Relaxed structures from a DFT study of a neutral Pb atom on Si's site in H-covered Si(001)-2×1, strained by +1.5% in its plane

They can include metastable forms and reference structures, such as a clean host or a free molecule. Learned potentials proposed many of the starting structures, and made any amorphous part.

A slab (H48PbSi223), relaxed in r2SCAN+rVV10 with the first 64 atoms held:
272
Lattice="15.6054 0 0 0 15.6054 0 0 0 32.5" pbc="T T F"
H 1.144 1.951 6
H 2.758 1.951 6
H 5.045 1.951 6
H 6.659 1.951 6
H 8.946 1.951 6
H 10.56 1.951 6
H 12.848 1.951 6
H 14.462 1.951 6
H 1.144 5.852 6
H 2.758 5.852 6
H 5.045 5.852 6
H 6.659 5.852 6
H 8.946 5.852 6
H 10.56 5.852 6
H 12.848 5.852 6
H 14.462 5.852 6
H 1.144 9.753 6
H 2.758 9.753 6
H 5.045 9.753 6
H 6.659 9.753 6
H 8.946 9.753 6
H 10.56 9.753 6
H 12.848 9.753 6
H 14.462 9.753 6
H 1.144 13.655 6
H 2.758 13.655 6
H 5.045 13.655 6
H 6.659 13.655 6
H 8.946 13.655 6
H 10.56 13.655 6
H 12.848 13.655 6
H 14.462 13.655 6
Si 0 1.951 6.955
Si 3.901 1.951 6.955
Si 7.803 1.951 6.955
Si 11.704 1.951 6.955
Si 0 5.852 6.955
Si 3.901 5.852 6.955
Si 7.803 5.852 6.955
Si 11.704 5.852 6.955
Si 0 9.753 6.955
Si 3.901 9.753 6.955
Si 7.803 9.753 6.955
Si 11.704 9.753 6.955
Si 0 13.655 6.955
Si 3.901 13.655 6.955
Si 7.803 13.655 6.955
Si 11.704 13.655 6.955
Si 0 0 8.3
Si 3.901 0 8.3
Si 7.803 0 8.3
Si 11.704 0 8.3
Si 0 3.901 8.3
Si 3.901 3.901 8.3
Si 7.803 3.901 8.3
Si 11.704 3.901 8.3
Si 0 7.803 8.3
Si 3.901 7.803 8.3
Si 7.803 7.803 8.3
Si 11.704 7.803 8.3
Si 0 11.704 8.3
Si 3.901 11.704 8.3
Si 7.803 11.704 8.3
Si 11.704 11.704 8.3
Si 1.951 0.002 9.637
Si 5.852 0 9.646
Si 9.753 0.001 9.639
Si 13.655 0 9.646
Si 1.951 3.902 9.639
Si 5.852 3.902 9.646
Si 9.753 3.901 9.64
Si 13.655 3.902 9.646
Si 1.951 7.802 9.639
Si 5.852 7.802 9.646
Si 9.753 7.802 9.64
Si 13.655 7.802 9.646
Si 1.951 11.702 9.637
Si 5.852 11.704 9.646
Si 9.753 11.703 9.639
Si 13.655 11.704 9.646
Si 1.951 1.952 10.98
Si 5.851 1.951 10.993
Si 9.753 1.951 10.981
Si 13.655 1.951 10.993
Si 1.951 5.852 10.979
Si 5.852 5.852 10.993
Si 9.753 5.852 10.981
Si 13.655 5.852 10.993
Si 1.951 9.752 10.98
Si 5.851 9.753 10.993
Si 9.753 9.753 10.981
Si 13.655 9.753 10.993
Si 1.951 13.655 10.97
Si 5.851 13.655 10.992
Si 9.753 13.655 10.978
Si 13.656 13.655 10.992
Si 0.009 1.952 12.331
Si 3.893 1.952 12.331
Si 7.81 1.951 12.33
Si 11.697 1.951 12.33
Si 0.009 5.852 12.33
Si 3.893 5.852 12.33
Si 7.81 5.852 12.331
Si 11.697 5.852 12.331
Si 0.009 9.752 12.331
Si 3.893 9.752 12.331
Si 7.81 9.753 12.33
Si 11.697 9.753 12.33
Si 0.014 13.655 12.323
Si 3.888 13.655 12.323
Si 7.81 13.655 12.328
Si 11.696 13.655 12.328
Si 7.813 -0.001 13.672
Si 11.694 -0.001 13.672
Si 0.012 3.903 13.676
Si 3.889 3.903 13.676
Si 7.813 3.901 13.675
Si 11.694 3.902 13.675
Si 0.012 7.801 13.676
Si 3.889 7.801 13.676
Si 7.813 7.802 13.675
Si 11.694 7.803 13.675
Si 0.017 11.707 13.668
Si 3.884 11.707 13.668
Si 7.813 11.705 13.672
Si 11.694 11.705 13.672
Si 0.018 15.602 13.668
Si 3.884 15.603 13.668
Si 1.951 0.002 15.046
Si 9.753 -0.001 15.04
Si 1.951 3.903 15.047
Si 5.851 3.902 14.996
Si 9.753 3.9 15.042
Si 13.656 3.902 14.996
Si 1.951 7.801 15.047
Si 5.851 7.802 14.996
Si 9.753 7.804 15.042
Si 13.656 7.802 14.996
Si 1.951 11.702 15.046
Si 5.844 11.711 14.983
Si 9.753 11.705 15.04
Si 13.663 11.711 14.983
Si 5.844 15.598 14.983
Si 13.663 15.598 14.983
Si 5.839 1.94 16.313
Si 13.668 1.94 16.313
Si 5.854 5.852 16.335
Si 13.653 5.852 16.335
Si 5.839 9.764 16.313
Si 13.668 9.764 16.313
Si 5.848 13.655 16.326
Si 13.659 13.655 16.326
Si 9.753 1.949 16.395
Si 1.951 1.954 16.404
Si 1.951 5.852 16.405
Si 9.753 5.852 16.396
Si 1.951 9.75 16.404
Si 9.753 9.755 16.395
Si 1.951 13.655 16.399
Si 9.753 13.655 16.396
Si 7.748 1.935 17.684
Si 11.759 1.935 17.684
Si 3.94 1.953 17.712
Si 15.566 1.953 17.712
Si 3.94 5.852 17.716
Si 7.772 5.852 17.712
Si 11.734 5.852 17.712
Si 15.566 5.852 17.716
Si 3.94 9.751 17.712
Si 7.748 9.769 17.684
Si 11.759 9.769 17.684
Si 15.566 9.751 17.712
Si 3.937 13.655 17.709
Si 7.763 13.655 17.703
Si 11.743 13.655 17.703
Si 15.569 13.655 17.709
Si 7.729 3.876 19.027
Si 11.777 3.876 19.027
Si 7.729 7.828 19.027
Si 11.777 7.828 19.027
Si 7.75 11.707 19.049
Si 11.757 11.707 19.049
Si 7.75 15.603 19.049
Si 11.757 15.603 19.049
Si 3.952 0 19.054
Si 15.555 0 19.054
Si 3.959 3.903 19.064
Si 15.547 3.904 19.064
Si 3.959 7.801 19.064
Si 15.547 7.801 19.064
Si 3.952 11.704 19.054
Si 15.555 11.704 19.054
Si 9.753 3.724 20.18
Si 9.753 7.98 20.18
Si 1.951 0.001 20.291
Si 1.951 3.899 20.29
Si 1.951 7.805 20.29
Si 1.951 11.703 20.291
Si 9.753 11.73 20.285
Si 9.753 15.579 20.285
Si 5.853 -0.001 20.501
Si 13.654 -0.001 20.501
Si 5.861 3.905 20.523
Si 13.645 3.905 20.523
Si 5.861 7.799 20.523
Si 13.645 7.799 20.523
Si 5.853 11.705 20.501
Si 13.654 11.705 20.501
Si 9.753 1.896 21.599
Si 1.951 1.95 21.596
Si 1.951 5.852 21.586
Pb 9.754 5.852 21.624
Si 1.951 9.754 21.596
Si 9.753 9.808 21.599
Si 1.951 13.655 21.593
Si 9.753 13.655 21.592
Si 5.854 1.946 21.893
Si 13.652 1.946 21.893
Si 5.838 5.852 21.934
Si 13.669 5.852 21.934
Si 5.854 9.758 21.893
Si 13.652 9.758 21.893
Si 5.852 13.655 21.886
Si 13.655 13.655 21.886
Si 3.778 1.95 23.094
Si 0.123 1.95 23.094
Si 7.928 1.952 23.098
Si 11.578 1.952 23.098
Si 0.146 5.852 23.089
Si 3.755 5.852 23.089
Si 0.123 9.754 23.094
Si 3.778 9.754 23.094
Si 7.928 9.752 23.098
Si 11.578 9.752 23.098
Si 0.123 13.655 23.09
Si 3.778 13.655 23.09
Si 7.926 13.655 23.089
Si 11.58 13.655 23.089
Si 7.769 5.852 23.34
Si 11.738 5.852 23.34
Si 0.745 -0.001 24.29
Si 3.157 -0.001 24.29
Si 0.746 3.899 24.293
Si 3.155 3.899 24.292
Si 0.746 7.805 24.293
Si 3.155 7.805 24.293
Si 0.745 11.705 24.29
Si 3.156 11.705 24.29
Si 8.547 11.707 24.29
Si 10.96 11.707 24.29
Si 8.547 15.603 24.29
Si 10.96 15.603 24.29
Si 8.537 3.867 24.377
Si 10.97 3.866 24.377
Si 8.537 7.837 24.377
Si 10.97 7.838 24.377
H 0.223 3.904 25.691
H 3.678 3.904 25.691
H 0.223 7.8 25.691
H 3.678 7.8 25.691
H 0.228 11.707 25.691
H 3.673 11.707 25.691
H 8.03 11.709 25.691
H 11.476 11.71 25.691
H 0.228 15.602 25.691
H 3.673 15.602 25.691
H 8.03 15.6 25.692
H 11.477 15.6 25.691
H 8.073 3.71 25.789
H 11.434 3.71 25.789
H 8.073 7.994 25.789
H 11.434 7.995 25.789

A slab (H48PbSi223), relaxed in r2SCAN+rVV10 with the first 64 atoms held:
272
Lattice="15.6054 0 0 0 15.6054 0 0 0 32.5" pbc="T T F"
H 1.144 1.951 6
H 2.758 1.951 6
H 5.045 1.951 6
H 6.659 1.951 6
H 8.946 1.951 6
H 10.56 1.951 6
H 12.848 1.951 6
H 14.462 1.951 6
H 1.144 5.852 6
H 2.758 5.852 6
H 5.045 5.852 6
H 6.659 5.852 6
H 8.946 5.852 6
H 10.56 5.852 6
H 12.848 5.852 6
H 14.462 5.852 6
H 1.144 9.753 6
H 2.758 9.753 6
H 5.045 9.753 6
H 6.659 9.753 6
H 8.946 9.753 6
H 10.56 9.753 6
H 12.848 9.753 6
H 14.462 9.753 6
H 1.144 13.655 6
H 2.758 13.655 6
H 5.045 13.655 6
H 6.659 13.655 6
H 8.946 13.655 6
H 10.56 13.655 6
H 12.848 13.655 6
H 14.462 13.655 6
Si 0 1.951 6.955
Si 3.901 1.951 6.955
Si 7.803 1.951 6.955
Si 11.704 1.951 6.955
Si 0 5.852 6.955
Si 3.901 5.852 6.955
Si 7.803 5.852 6.955
Si 11.704 5.852 6.955
Si 0 9.753 6.955
Si 3.901 9.753 6.955
Si 7.803 9.753 6.955
Si 11.704 9.753 6.955
Si 0 13.655 6.955
Si 3.901 13.655 6.955
Si 7.803 13.655 6.955
Si 11.704 13.655 6.955
Si 0 0 8.3
Si 3.901 0 8.3
Si 7.803 0 8.3
Si 11.704 0 8.3
Si 0 3.901 8.3
Si 3.901 3.901 8.3
Si 7.803 3.901 8.3
Si 11.704 3.901 8.3
Si 0 7.803 8.3
Si 3.901 7.803 8.3
Si 7.803 7.803 8.3
Si 11.704 7.803 8.3
Si 0 11.704 8.3
Si 3.901 11.704 8.3
Si 7.803 11.704 8.3
Si 11.704 11.704 8.3
Si 1.951 0 9.639
Si 5.852 0 9.645
Si 9.753 0 9.639
Si 13.655 0 9.64
Si 1.951 3.901 9.64
Si 5.852 3.901 9.646
Si 9.753 3.901 9.64
Si 13.655 3.901 9.646
Si 1.951 7.803 9.64
Si 5.852 7.803 9.646
Si 9.753 7.803 9.64
Si 13.655 7.803 9.645
Si 1.951 11.705 9.64
Si 5.852 11.704 9.646
Si 9.753 11.705 9.64
Si 13.655 11.705 9.645
Si 1.951 1.95 10.981
Si 5.852 1.949 10.992
Si 9.753 1.95 10.981
Si 13.655 1.946 10.986
Si 1.951 5.852 10.981
Si 5.852 5.852 10.993
Si 9.753 5.852 10.981
Si 13.655 5.852 10.991
Si 1.951 9.754 10.981
Si 5.852 9.753 10.993
Si 9.753 9.754 10.981
Si 13.655 9.753 10.991
Si 1.951 13.656 10.981
Si 5.852 13.656 10.992
Si 9.753 13.656 10.981
Si 13.655 13.66 10.986
Si 0.004 1.945 12.325
Si 3.896 1.949 12.331
Si 7.808 1.949 12.331
Si 11.7 1.945 12.325
Si 0.006 5.851 12.329
Si 3.895 5.852 12.331
Si 7.81 5.851 12.331
Si 11.698 5.851 12.329
Si 0.006 9.754 12.329
Si 3.895 9.754 12.331
Si 7.809 9.754 12.331
Si 11.698 9.754 12.329
Si 0.004 13.66 12.325
Si 3.896 13.656 12.331
Si 7.808 13.656 12.331
Si 11.7 13.661 12.325
Si 0.011 0 13.678
Si 3.892 0 13.679
Si 7.812 0 13.679
Si 11.693 0 13.678
Si 0.003 3.894 13.665
Si 3.892 3.9 13.674
Si 7.813 3.899 13.674
Si 11.701 3.894 13.665
Si 0.009 7.802 13.673
Si 3.89 7.803 13.675
Si 7.814 7.802 13.675
Si 11.695 7.803 13.673
Si 0.003 11.711 13.665
Si 3.892 11.706 13.674
Si 7.812 11.705 13.674
Si 11.701 11.712 13.665
Si 1.953 0 15.047
Si 5.852 0 15.004
Si 9.751 0 15.047
Si 13.655 0 14.999
Si 1.94 3.888 15.026
Si 5.852 3.901 15
Si 9.764 3.888 15.026
Si 13.655 3.9 14.996
Si 1.949 7.803 15.04
Si 5.852 7.803 14.996
Si 9.755 7.803 15.04
Si 13.655 7.803 14.998
Si 1.94 11.717 15.026
Si 5.852 11.704 15
Si 9.764 11.717 15.026
Si 13.655 11.706 14.996
Si 5.852 1.952 16.34
Si 13.655 1.951 16.334
Si 5.852 5.854 16.333
Si 13.655 5.851 16.333
Si 5.852 9.751 16.333
Si 13.655 9.754 16.333
Si 5.852 13.653 16.34
Si 13.655 13.654 16.334
Si 1.953 1.952 16.4
Si 9.751 1.952 16.4
Si 1.934 5.833 16.372
Si 9.77 5.833 16.372
Si 1.934 9.772 16.372
Si 9.77 9.772 16.372
Si 1.953 13.654 16.4
Si 9.751 13.654 16.4
Si 3.938 1.953 17.72
Si 7.766 1.953 17.72
Si 11.737 1.952 17.709
Si 15.572 1.953 17.709
Si 3.91 5.827 17.679
Si 7.794 5.827 17.679
Si 11.739 5.852 17.71
Si 15.57 5.852 17.71
Si 3.91 9.778 17.679
Si 7.794 9.778 17.679
Si 11.739 9.753 17.71
Si 15.57 9.754 17.71
Si 3.938 13.652 17.72
Si 7.766 13.653 17.72
Si 11.737 13.653 17.709
Si 15.572 13.653 17.709
Si 3.791 7.803 18.942
Si 7.913 7.803 18.942
Si 11.749 0 19.05
Si 15.561 0 19.05
Si 3.953 0 19.066
Si 7.751 0 19.066
Si 3.95 3.904 19.07
Si 7.754 3.904 19.07
Si 11.752 3.903 19.056
Si 15.557 3.903 19.056
Si 11.771 7.803 19.061
Si 15.538 7.803 19.061
Si 3.95 11.701 19.07
Si 7.754 11.702 19.07
Si 11.752 11.702 19.055
Si 15.557 11.703 19.056
Si 1.95 0 20.299
Si 9.754 0 20.299
Si 1.948 3.9 20.301
Si 9.756 3.9 20.301
Si 1.91 7.803 20.311
Si 9.794 7.803 20.311
Si 1.948 11.705 20.301
Si 9.756 11.705 20.301
Si 5.852 0 20.524
Si 13.655 0 20.484
Si 5.852 3.863 20.53
Si 13.655 3.903 20.499
Si 13.655 7.803 20.501
Si 5.852 11.743 20.53
Si 13.655 11.703 20.499
Pb 5.852 7.803 20.55
Si 1.947 1.95 21.604
Si 9.757 1.95 21.604
Si 1.96 5.843 21.615
Si 9.744 5.843 21.615
Si 1.96 9.762 21.615
Si 9.744 9.762 21.615
Si 1.947 13.655 21.604
Si 9.757 13.655 21.604
Si 5.852 1.932 21.913
Si 13.655 1.944 21.871
Si 13.655 5.854 21.886
Si 13.655 9.752 21.886
Si 5.852 13.674 21.913
Si 13.655 13.662 21.871
Si 5.852 5.67 22.064
Si 5.852 9.936 22.064
Si 0.108 1.944 23.086
Si 11.596 1.944 23.086
Si 3.764 1.952 23.115
Si 7.94 1.952 23.115
Si 0.119 5.848 23.1
Si 11.585 5.848 23.1
Si 0.119 9.757 23.1
Si 11.585 9.757 23.1
Si 0.108 13.661 23.086
Si 3.764 13.654 23.115
Si 7.94 13.654 23.115
Si 11.596 13.661 23.086
Si 3.75 5.812 23.17
Si 7.954 5.812 23.17
Si 3.75 9.794 23.17
Si 7.954 9.794 23.17
Si 0.725 0 24.292
Si 3.137 0 24.303
Si 8.567 0 24.303
Si 10.979 0 24.292
Si 0.692 3.886 24.306
Si 3.096 3.87 24.35
Si 8.609 3.87 24.35
Si 11.012 3.886 24.306
Si 0.736 7.803 24.299
Si 3.152 7.803 24.326
Si 8.552 7.803 24.326
Si 10.968 7.803 24.299
Si 0.692 11.719 24.306
Si 3.096 11.735 24.35
Si 8.608 11.735 24.35
Si 11.012 11.719 24.306
H 0.199 0 25.69
H 3.645 0 25.707
H 8.059 0 25.707
H 11.505 0 25.69
H 0.138 3.882 25.693
H 11.566 3.882 25.693
H 0.213 7.803 25.698
H 3.643 7.803 25.736
H 8.062 7.803 25.736
H 11.491 7.803 25.698
H 0.138 11.724 25.693
H 11.567 11.724 25.693
H 3.601 3.847 25.755
H 8.103 3.847 25.755
H 3.601 11.759 25.755
H 8.103 11.759 25.755

A slab (H48PbSi223), relaxed in r2SCAN+rVV10 with the first 64 atoms held:
272
Lattice="15.6054 0 0 0 15.6054 0 0 0 32.5" pbc="T T F"
H 1.144 1.951 6
H 2.758 1.951 6
H 5.045 1.951 6
H 6.659 1.951 6
H 8.946 1.951 6
H 10.56 1.951 6
H 12.848 1.951 6
H 14.462 1.951 6
H 1.144 5.852 6
H 2.758 5.852 6
H 5.045 5.852 6
H 6.659 5.852 6
H 8.946 5.852 6
H 10.56 5.852 6
H 12.848 5.852 6
H 14.462 5.852 6
H 1.144 9.753 6
H 2.758 9.753 6
H 5.045 9.753 6
H 6.659 9.753 6
H 8.946 9.753 6
H 10.56 9.753 6
H 12.848 9.753 6
H 14.462 9.753 6
H 1.144 13.655 6
H 2.758 13.655 6
H 5.045 13.655 6
H 6.659 13.655 6
H 8.946 13.655 6
H 10.56 13.655 6
H 12.848 13.655 6
H 14.462 13.655 6
Si 0 1.951 6.955
Si 3.901 1.951 6.955
Si 7.803 1.951 6.955
Si 11.704 1.951 6.955
Si 0 5.852 6.955
Si 3.901 5.852 6.955
Si 7.803 5.852 6.955
Si 11.704 5.852 6.955
Si 0 9.753 6.955
Si 3.901 9.753 6.955
Si 7.803 9.753 6.955
Si 11.704 9.753 6.955
Si 0 13.655 6.955
Si 3.901 13.655 6.955
Si 7.803 13.655 6.955
Si 11.704 13.655 6.955
Si 0 0 8.3
Si 3.901 0 8.3
Si 7.803 0 8.3
Si 11.704 0 8.3
Si 0 3.901 8.3
Si 3.901 3.901 8.3
Si 7.803 3.901 8.3
Si 11.704 3.901 8.3
Si 0 7.803 8.3
Si 3.901 7.803 8.3
Si 7.803 7.803 8.3
Si 11.704 7.803 8.3
Si 0 11.704 8.3
Si 3.901 11.704 8.3
Si 7.803 11.704 8.3
Si 11.704 11.704 8.3
Si 1.951 0 9.632
Si 5.853 0 9.647
Si 9.753 0 9.639
Si 13.654 0 9.646
Si 1.951 3.901 9.638
Si 5.852 3.901 9.647
Si 9.753 3.901 9.64
Si 13.655 3.901 9.647
Si 1.951 7.803 9.638
Si 5.852 7.803 9.647
Si 9.753 7.803 9.64
Si 13.655 7.803 9.647
Si 1.951 11.705 9.638
Si 5.852 11.704 9.647
Si 9.753 11.704 9.64
Si 13.655 11.704 9.647
Si 1.951 1.946 10.972
Si 9.753 1.95 10.98
Si 13.654 1.95 10.993
Si 5.853 1.95 10.993
Si 1.951 5.852 10.978
Si 5.852 5.852 10.993
Si 9.753 5.852 10.982
Si 13.655 5.852 10.993
Si 1.951 9.753 10.978
Si 5.852 9.754 10.993
Si 9.753 9.754 10.982
Si 13.655 9.754 10.993
Si 1.951 13.659 10.973
Si 5.853 13.655 10.994
Si 9.753 13.656 10.98
Si 13.654 13.655 10.993
Si 0.011 1.945 12.324
Si 3.89 1.945 12.324
Si 7.812 1.95 12.332
Si 11.695 1.95 12.332
Si 0.009 5.851 12.329
Si 3.892 5.852 12.329
Si 7.81 5.852 12.332
Si 11.697 5.852 12.332
Si 0.009 9.754 12.329
Si 3.892 9.755 12.329
Si 7.81 9.754 12.332
Si 11.697 9.754 12.332
Si 0.011 13.66 12.324
Si 3.89 13.661 12.324
Si 7.812 13.655 12.332
Si 11.695 13.656 12.332
Si 0.012 0 13.676
Si 3.89 0 13.676
Si 7.814 0 13.678
Si 11.693 0 13.678
Si 0.02 3.893 13.664
Si 3.882 3.894 13.664
Si 7.814 3.9 13.676
Si 11.693 3.901 13.676
Si 0.013 7.802 13.673
Si 3.888 7.803 13.673
Si 7.812 7.803 13.676
Si 11.695 7.803 13.676
Si 0.02 11.711 13.664
Si 3.882 11.712 13.664
Si 7.814 11.705 13.676
Si 11.693 11.705 13.677
Si 1.951 0 15.046
Si 5.852 0 14.998
Si 9.753 0 15.048
Si 13.655 0 14.998
Si 1.951 3.899 15.044
Si 5.84 3.888 14.978
Si 9.753 3.905 15.049
Si 13.667 3.887 14.978
Si 1.951 7.803 15.046
Si 5.848 7.803 14.994
Si 9.753 7.803 15.043
Si 13.659 7.803 14.994
Si 1.95 11.707 15.044
Si 5.84 11.718 14.978
Si 9.753 11.701 15.05
Si 13.667 11.718 14.979
Si 5.85 1.95 16.332
Si 13.657 1.95 16.332
Si 5.833 5.832 16.305
Si 13.674 5.832 16.305
Si 5.833 9.773 16.305
Si 13.674 9.773 16.306
Si 5.85 13.655 16.332
Si 13.656 13.655 16.332
Si 1.951 1.95 16.401
Si 9.753 1.952 16.403
Si 1.951 5.851 16.401
Si 9.753 5.859 16.405
Si 9.753 9.747 16.405
Si 1.951 9.755 16.401
Si 1.951 13.656 16.402
Si 9.753 13.653 16.404
Si 3.938 1.95 17.713
Si 15.569 1.95 17.713
Si 7.765 1.953 17.713
Si 11.742 1.953 17.713
Si 3.937 5.85 17.712
Si 7.736 5.832 17.681
Si 11.771 5.831 17.681
Si 15.57 5.85 17.712
Si 3.937 9.755 17.712
Si 7.736 9.774 17.681
Si 11.771 9.774 17.681
Si 15.57 9.756 17.712
Si 3.938 13.656 17.713
Si 7.765 13.653 17.713
Si 11.742 13.652 17.713
Si 15.569 13.656 17.713
Si 11.944 7.803 18.95
Si 7.563 7.803 18.95
Si 3.953 0 19.06
Si 7.752 0 19.058
Si 11.755 0 19.058
Si 15.554 0 19.06
Si 3.951 3.9 19.058
Si 7.749 3.903 19.063
Si 11.758 3.903 19.063
Si 15.555 3.901 19.058
Si 3.934 7.803 19.061
Si 15.573 7.803 19.061
Si 3.952 11.705 19.058
Si 7.749 11.703 19.063
Si 11.758 11.702 19.064
Si 15.555 11.705 19.059
Si 1.951 0 20.295
Si 9.753 0 20.295
Si 1.951 3.9 20.294
Si 9.753 3.852 20.301
Si 1.951 7.803 20.294
Pb 9.753 7.803 20.296
Si 1.951 11.705 20.294
Si 9.753 11.754 20.301
Si 5.854 0 20.51
Si 13.653 0 20.51
Si 5.85 3.898 20.511
Si 13.657 3.898 20.511
Si 5.807 7.803 20.524
Si 13.7 7.803 20.524
Si 5.85 11.708 20.511
Si 13.657 11.708 20.511
Si 9.753 1.925 21.605
Si 1.951 1.95 21.598
Si 1.951 5.851 21.597
Si 1.951 9.754 21.597
Si 1.951 13.655 21.598
Si 9.753 13.68 21.606
Si 9.753 5.673 21.734
Si 9.753 9.932 21.734
Si 5.855 1.949 21.898
Si 13.652 1.949 21.899
Si 5.856 5.84 21.906
Si 13.651 5.84 21.907
Si 5.856 9.765 21.907
Si 13.651 9.765 21.907
Si 5.855 13.656 21.899
Si 13.652 13.656 21.899
Si 0.124 1.95 23.098
Si 3.777 1.95 23.098
Si 7.93 1.947 23.108
Si 11.577 1.947 23.108
Si 0.127 5.849 23.099
Si 3.775 5.849 23.099
Si 0.126 9.756 23.099
Si 3.775 9.756 23.099
Si 0.125 13.654 23.098
Si 3.777 13.655 23.098
Si 7.929 13.656 23.108
Si 11.577 13.657 23.108
Si 7.905 5.809 23.174
Si 11.602 5.81 23.175
Si 7.905 9.796 23.175
Si 11.602 9.796 23.175
Si 0.745 0 24.296
Si 3.156 0 24.296
Si 8.546 -0.001 24.305
Si 10.96 0 24.305
Si 0.746 3.899 24.298
Si 3.156 3.899 24.298
Si 0.744 7.802 24.295
Si 3.157 7.803 24.295
Si 8.547 7.803 24.305
Si 10.959 7.803 24.305
Si 0.745 11.706 24.299
Si 3.156 11.706 24.299
Si 8.541 3.864 24.372
Si 10.966 3.864 24.372
Si 8.541 11.741 24.373
Si 10.966 11.741 24.374
H 0.229 0 25.698
H 3.672 0 25.697
H 11.476 -0.001 25.706
H 0.228 3.898 25.699
H 3.673 3.899 25.699
H 0.23 7.803 25.697
H 3.671 7.803 25.697
H 8.058 7.802 25.716
H 11.449 7.803 25.716
H 0.228 11.705 25.7
H 3.674 11.705 25.7
H 8.03 15.603 25.707
H 8.032 3.782 25.775
H 11.475 3.782 25.774
H 8.032 11.822 25.776
H 11.475 11.824 25.776
